First-principles data

compound & system & functional & remark & oxygen K-edge photoabsorption cross section at peak 1 of 2 [Mb] & O K-edge XAS intensity at the top of peak 2 of 2 (as a cross section) [Mb] \\
\hline
InGaZnO4 (amorphous, low density, 5.24 g/cm³) & mean spectrum of 8 random O atoms, defect-free, quenched sample 8, 1 eV broadening, energy scale calibrated to ZnO's measured peak & r2SCAN with a full core hole & not checked against measurements; a learned potential made the glass & 0.93 & 0.82 \\